First-principles data

Formula	Case	Functional	Remark	Calculated Eg(doped) − Eg(undoped), taken between host-like band edges [eV]
GaAlAs2 (P-4m2) with Be on 3.12% of the Ga sites (3.4×10²⁰ cm⁻³)	ordered alloy, periodic array of neutral dopants, at the undoped r2SCAN lattice, no spin-orbit coupling	LAK on r²SCAN geometries	the same calculation in HSE06 missed its lab check	0.000